DFT results

Compound & Symmetry & Functional & E$_{form}$ [eV/atom] \\
\hline
hexagonal CaNi$_4$C & P6/mmm & r2SCAN meta-GGA & -0.1 \\
orthorhombic Sr$_5$Ca$_2$Zn & Pbam & r2SCAN meta-GGA & 0.0 \\
Ti2MoAl & Fm-3m & r2SCAN meta-GGA & -0.4 \\
Ra3ThS7 & Imm2 & r2SCAN+rVV10 & -2.0 \\
tetragonal Pt$_6$CuIn & P4/mmm & r2SCAN meta-GGA & -0.3 \\
monoclinic UZrSe$_4$ & C2/m & r2SCAN+rVV10 & -1.5 \\